Calculated properties

binary-encounter-Bethe (BEB) theory on G0W0 levels//ωB97X-D3(BJ) predicts that gaseous IrCp(NH3) (name: ammine(cyclopentadienyl)iridium) (remark: not checked against measurements) has a total electron-impact ionization cross section at the peak of 27.1 Å² and an E(σ_max) for electron-impact ionization of 65 eV.
RPBE//rev-vdW-DF2 gives CH3 adsorbed at Co/Si-terminated CoSi(100) with 0.6 nm⁻² of pre-adsorbed iPr-dad (1.56 nm² cell, iPr-dad: 1,4-diisopropyl-1,4-diazabutadiene) (remark: the same calculation in rev-vdW-DF2 missed its lab check on clean surfaces; the clean surface's cell may differ in width) a shift in adsorption energy vs. the clean surface (positive if weaker) of 0.04 eV.
rev-vdW-DF2//r2SCAN+rVV10 gives the removal of one surface atom as GeI2(g) on Ge(100)-p(2×2) + 9.4 I/nm², adsorbed on the bare buckled-dimer surface (1.28 nm^2 surface supercell) (remark: not checked against measurements; a rebuilt layer, which a real surface needn't reach; an upper bound) a lowest-energy removal cost among the sites examined, any ligands taken off the surface of 1.14 eV.
r2SCAN+rVV10 gives Ca+Ge co-substituted rocksalt AlN (cation-site fractions: 25% Ca, 25% Ge) (cell and ions relaxed to zero stress, single Al24Ca12Ge12N48 SQS cell) (remark: the same calculation in HSE06 missed its lab check) a calculated VBM–CBM gap (counting any defect levels) of 2.13 eV.
LDA gives SnSSe (Se/Sn/S, bottom to top) atop monolayer HfSe2, AbC BaC stacking (site order bottom to top, uppercase = anion, coherently strained layers) (remark: not checked against measurements) a calculated VBM–CBM gap of 0.21 eV.
r2SCAN+rVV10 predicts that one Ar atom in InGaZnO4 with an amorphous structure (lowest-energy solute site in one amorphous cell, centred 2.09 Å from the nearest atom of the solute-free host, minimum solute–host separation r(Ar–Zn) = 2.49 Å) (remark: not checked against measurements; a learned potential made the glass; bonds of the glass change) has an energy of solution from the gas phase (negative if energetically favourable) of 1.25 eV and a change in zero-point energy on dissolution of 0.03 eV.
G0W0@ωB97X-D3(BJ)//ωB97X-D3(BJ) gives gaseous Hf(MeCp)(NMe2)3 (name: tris(dimethylamido)(methylcyclopentadienyl)hafnium) (remark: not checked against measurements) an IE of occupied level 1, numbered from the top with degenerate levels merged of 7.4 eV, an IE of occupied level 2, numbered from the top with degenerate levels merged of 8.0 eV, an IE of occupied level 3, numbered from the top with degenerate levels merged of 8.7 eV, an IE of occupied level 4, numbered from the top with degenerate levels merged of 9.0 eV, an IE of occupied level 5, numbered from the top with degenerate levels merged of 10.8 eV and an IE of occupied level 6, numbered from the top with degenerate levels merged of 12.5 eV.
dielectric-dependent range-separated hybrid r2SCAN gives substitutional Hf on the N site (Hf_N) in freestanding monolayer h-BN (remark: a charge is only barely stable; such values missed their lab check) a (2+/1+) charge transition level above the VBM of 0.09 eV and a (+2/+1) charge transition level relative to the vacuum level of -7.75 eV.
r2SCAN molecular dynamics predicts that the recoil ejection of GeH from the surface of (100)-oriented Si0.5Ge0.5 (2×1 surface reconstruction, termination of 1 H/dimer atom) (kick 50° from the outward normal at a random open azimuth to the group GeH as a whole, which has 2 Ge-Ge and 1 Ge-Si bonds to the surface and whose Ge lies 1.45 Å below the highest atom, 1.22 nm² cell at 0 K, one trajectory after a recoil of 9.039 eV) has a ΔPE at 18.22 fs of 1.87 eV, a ΔPE at 35.04 fs of 3.73 eV, a ΔPE at 57.9 fs of 4.51 eV, a ΔPE at 86.99 fs of 5.77 eV, a ΔPE at 119.75 fs of 5.93 eV and a ΔPE at 160.01 fs of 5.87 eV.
r2SCAN+rVV10 on rescaled r2SCAN geometries predicts that one Ar atom captured by the Ni monovacancy in Al3Ni2 (P-3m1, no. 164) (Ar next to 6 Al and 1 Ni, host Al displaced off the lattice sites, including the vacancy's formation, Ar taken from Ar gas, removed Ni referred to the pure element) (remark: not checked against measurements) has an energy of solution ΔE_sol (ZPE not included) of 7.30 eV and an energy of dissolution (r2SCAN ZPVE included) of 7.33 eV.
r2SCAN on HSE06 geometries predicts that the C(O)–Mg(Zr) pair in monoclinic ZrO2 (charge -1, spin 1/2, on the O site with 3 Zr at a mean 2.09 Å, about C1 symmetry, nucleus: Mg with 6 O at 2.03 to 2.43 Å and 1 C at 2.50 Å, part of the defect, 2.5 Å from the atom with the most spin) (remark: this charge is never the stable one) has a ²⁵Mg nuclear quadrupole coupling constant of -4.89 MHz and a Voronoi atomic spin population ρ of 0.002 electrons.
RPBE//r2SCAN+rVV10 predicts that the reaction Hf(HCOO)* + 3 F* → Hf vacancy + HfF3(HCOO)(g) at a top Hf atom (originally bonded to 6 F) on amorphous-state HfOF2 (1.39 nm^2 surface supercell) (remark: not checked against measurements; one site of one small amorphous model) has a ΔE_des of the etch product of 0.84 eV.
r²SCAN predicts that a vacancy on the P sublattice at the P core of the perfect 60° dislocation in InP (F-43m, no. 216) (Burgers vector 1/2⟨110⟩, line along ⟨110⟩, glide plane (111), core structure: glide set, with a 5/7 ring and a single period, one defect per 16.7 Å of line) (remark: this method missed its lab check in Si) has a dislocation binding energy of the defect with charge 0, positive if attractive of 2.09 eV.
r²SCAN predicts that an added Fe atom in ZrB2 (P6/mmm) (having taken the site of one B, which it pushed off) has a local magnetic moment on Fe of 1.56 Bohr magnetons, a trace of the relaxation volume tensor of 22.3 Å^3 and a minimum Fe-B distance of 1.91 angstrom.
HSE06 on r2SCAN geometries gives the recoil ejection of GaF from the surface of rearranged form of bare β-Ga2O3(010), then modified (O replaced by 2 F: 0.7 per nm²) (whole-group outward normal kick of GaF (shared ligands counted), surface bonds 3 Ga-O + 1 F-Ga, Ga depth 0.53 Å below the highest atom, 1.37 nm² cell at 0 K) (remark: not checked against measurements) a neutral GaF removal energy at frozen geometry of 8.89 eV.
DD-PBE0 on HSE06 geometries predicts that the La(Hf)–Ta(Hf) pair in ordered Hf0.5Zr0.5O2 (Pc, no. 7) (polar orthorhombic phase, Hf and Zr in alternate (001) planes, charge -1, spin 1/2, about C1 symmetry, nucleus: Ta with 7 O at 1.97 to 2.32 Å, part of the defect and with the most spin) (remark: transition-metal guests' couplings missed their lab check; much of the isotropic part may be the PAW potential's error; the PAW potential made test molecules' isotropic parts too large; the orbital term is left out, and may be large; the isotropic part lacks core polarization) has a Fermi contact term of the ¹⁸¹Ta hyperfine coupling of -497 MHz.